- B1 Be1 Mo1 Ta1 in Amm2, no. 38: r2SCAN calculated band gap 0.0 eV
- Ba2 O6 Sc1 U1 in Fm-3m, no. 225: r2SCAN calculated band gap 1.9 eV